Computed values

Q: What does CCSD(T)//ωB97X-D3(BJ) give for the gas-phase ion-pair formation e⁻ + TaCl2(NMe2) → TaCl(NMe2)⁺ + Cl⁻ + e⁻ (remark: not checked against measurements; a ground state's spin is unsure)?
A: The 0 K thermochemical threshold energy is 7.97 eV.